| compound | space group | method | result |
|---|---|---|---|
| ThS | P6_3/mmc | r2SCAN meta-GGA | r2SCAN electron-phonon resistivity at 300 K in the lowest-resistivity direction 17.47 uOhm cm; maximum-to-minimum directional resistivity ratio from the r²SCAN functional 2.5; phonon contribution to the resistivity at 77 K (Ziman formula, r2SCAN meta-GGA) 5.21 uOhm cm; temperature coefficient of resistivity (TCR) due to electron-phonon scattering at 300 K, calculated with r2SCAN 0.358 % per K; r2SCAN Drude scattering time τ at 300 K 10.7 fs; r2SCAN plasma frequency 3.96 eV |
| Y2CdH2 | I4/mmm | r2SCAN meta-GGA | r2SCAN electron-phonon resistivity at 300 K in the lowest-resistivity direction 21.82 uOhm cm; maximum-to-minimum directional resistivity ratio from the r²SCAN functional 1.91; phonon contribution to the resistivity at 77 K (Ziman formula, r2SCAN meta-GGA) 4.94 uOhm cm; temperature coefficient of resistivity (TCR) due to electron-phonon scattering at 300 K, calculated with r2SCAN 0.363 % per K; r2SCAN Drude scattering time τ at 300 K 12.7 fs; r2SCAN plasma frequency 3.85 eV |
| YAuSiH | P-3m1 | r2SCAN meta-GGA | r2SCAN electron-phonon resistivity at 300 K in the lowest-resistivity direction 37.09 uOhm cm; maximum-to-minimum directional resistivity ratio from the r²SCAN functional 1.05; phonon contribution to the resistivity at 77 K (Ziman formula, r2SCAN meta-GGA) 6.33 uOhm cm; temperature coefficient of resistivity (TCR) due to electron-phonon scattering at 300 K, calculated with r2SCAN 0.38 % per K; r2SCAN Drude scattering time τ at 300 K 11.3 fs; r2SCAN plasma frequency 3.39 eV |
| inverse perovskite Sc3AlN | - | r2SCAN meta-GGA | r2SCAN electron-phonon resistivity at 300 K in the lowest-resistivity direction 22.66 uOhm cm; maximum-to-minimum directional resistivity ratio from the r²SCAN functional 1; electron-phonon resistivity at 77 K in the Ziman approximation 1.74 uOhm cm; temperature coefficient of resistivity (TCR) due to electron-phonon scattering at 300 K, calculated with r2SCAN 0.418 % per K; r2SCAN Drude scattering time τ at 300 K 22.5 fs; r2SCAN plasma frequency 3.10 eV |
| ZrTiN2 | R-3m | r2SCAN meta-GGA | r2SCAN electron-phonon resistivity at 300 K in the lowest-resistivity direction 19.04 uOhm cm; maximum-to-minimum directional resistivity ratio from the r²SCAN functional 1.06; electron-phonon resistivity at 77 K in the Ziman approximation 1.81 uOhm cm; temperature coefficient of resistivity (TCR) due to electron-phonon scattering at 300 K, calculated with r2SCAN 0.42 % per K; r2SCAN Drude scattering time τ at 300 K 4.4 fs; r2SCAN plasma frequency 7.46 eV |
| Sc4N3S | R-3m | r2SCAN meta-GGA | r2SCAN electron-phonon resistivity at 300 K in the lowest-resistivity direction 13.58 uOhm cm; maximum-to-minimum directional resistivity ratio from the r²SCAN functional 8.8; phonon contribution to the resistivity at 77 K (Ziman formula, r2SCAN meta-GGA) 0.69 uOhm cm; temperature coefficient of resistivity (TCR) due to electron-phonon scattering at 300 K, calculated with r2SCAN 0.495 % per K; r2SCAN Drude scattering time τ at 300 K 22.4 fs; r2SCAN plasma frequency 3.37 eV |
| CuIn2 | P4/mmm | r2SCAN meta-GGA | r2SCAN electron-phonon resistivity at 300 K in the lowest-resistivity direction 11.73 uOhm cm; maximum-to-minimum directional resistivity ratio from the r²SCAN functional 1.03; phonon contribution to the resistivity at 77 K (Ziman formula, r2SCAN meta-GGA) 2.69 uOhm cm; temperature coefficient of resistivity (TCR) due to electron-phonon scattering at 300 K, calculated with r2SCAN 0.34 % per K; r2SCAN Drude scattering time τ at 300 K 7.2 fs; r2SCAN plasma frequency 7.57 eV |
| LiPt2Zn | P4/mmm | r2SCAN meta-GGA | r2SCAN electron-phonon resistivity at 300 K in the lowest-resistivity direction 4.58 uOhm cm; maximum-to-minimum directional resistivity ratio from the r²SCAN functional 1.13; phonon contribution to the resistivity at 77 K (Ziman formula, r2SCAN meta-GGA) 0.90 uOhm cm; temperature coefficient of resistivity (TCR) due to electron-phonon scattering at 300 K, calculated with r2SCAN 0.36 % per K; Drude scattering time τ at 300 K 17.1 fs; r2SCAN plasma frequency 7.76 eV |
| LaSiH | Cmcm | r2SCAN meta-GGA | r2SCAN electron-phonon resistivity at 300 K in the lowest-resistivity direction 24.29 uOhm cm |
| CaBeAl3 | I4mm | r2SCAN meta-GGA | r2SCAN electron-phonon resistivity at 300 K in the lowest-resistivity direction 6.79 uOhm cm; maximum-to-minimum directional resistivity ratio from the r²SCAN functional 4.52; phonon contribution to the resistivity at 77 K (Ziman formula, r2SCAN meta-GGA) 0.74 uOhm cm; phonon-limited temperature coefficient of resistivity α (300 K) 0.42 % per K; r2SCAN Drude scattering time τ at 300 K 22.9 fs; r2SCAN plasma frequency 4.83 eV |
| LaPd2Al3 | P6/mmm | r2SCAN meta-GGA | r2SCAN electron-phonon resistivity at 300 K in the lowest-resistivity direction 14.37 uOhm cm; maximum-to-minimum directional resistivity ratio from the r²SCAN functional 1.13; phonon contribution to the resistivity at 77 K (Ziman formula, r2SCAN meta-GGA) 2.52 uOhm cm; temperature coefficient of resistivity (TCR) due to electron-phonon scattering at 300 K, calculated with r2SCAN 0.364 % per K; Drude scattering time τ at 300 K 10.1 fs; r2SCAN plasma frequency 5.57 eV |
| MgBeSi | P-6m2 | r2SCAN meta-GGA | r2SCAN electron-phonon resistivity at 300 K in the lowest-resistivity direction 8.23 uOhm cm; maximum-to-minimum directional resistivity ratio from the r²SCAN functional 2.04; phonon contribution to the resistivity at 77 K (Ziman formula, r2SCAN meta-GGA) 1.40 uOhm cm; temperature coefficient of resistivity (TCR) due to electron-phonon scattering at 300 K, calculated with r2SCAN 0.41 % per K; r2SCAN Drude scattering time τ at 300 K 8.5 fs; r2SCAN plasma frequency 6.80 eV |
| Zr2ZnH2 | I4/mmm | r2SCAN meta-GGA | r2SCAN electron-phonon resistivity at 300 K in the lowest-resistivity direction 40.58 uOhm cm |
| YAl2C2 | P-3m1 | r2SCAN meta-GGA | r2SCAN electron-phonon resistivity at 300 K in the lowest-resistivity direction 11.36 uOhm cm; maximum-to-minimum directional resistivity ratio from the r²SCAN functional 17.30; phonon contribution to the resistivity at 77 K (Ziman formula, r2SCAN meta-GGA) 1.57 uOhm cm; phonon-limited temperature coefficient of resistivity α (300 K) 0.431 % per K; r2SCAN Drude scattering time τ at 300 K 12.5 fs; r2SCAN plasma frequency 4.86 eV |
| Ca2NiRhH5 | P4/mmm | r2SCAN meta-GGA | r2SCAN electron-phonon resistivity at 300 K in the lowest-resistivity direction 4.73 uOhm cm; maximum-to-minimum directional resistivity ratio from the r²SCAN functional 1; phonon contribution to the resistivity at 77 K (Ziman formula, r2SCAN meta-GGA) 0.53 uOhm cm; temperature coefficient of resistivity (TCR) due to electron-phonon scattering at 300 K, calculated with r2SCAN 0.578 % per K; r2SCAN Drude scattering time τ at 300 K 35.8 fs; r2SCAN plasma frequency 5.38 eV |
| YbGa | Cmcm | r2SCAN meta-GGA | r2SCAN electron-phonon resistivity at 300 K in the lowest-resistivity direction 26.64 uOhm cm; maximum-to-minimum directional resistivity ratio from the r²SCAN functional 3.24; electron-phonon resistivity at 77 K in the Ziman approximation 8.64 uOhm cm; temperature coefficient of resistivity (TCR) due to electron-phonon scattering at 300 K, calculated with r2SCAN 0.343 % per K; r2SCAN Drude scattering time τ at 300 K 10.9 fs; r2SCAN plasma frequency 3.35 eV |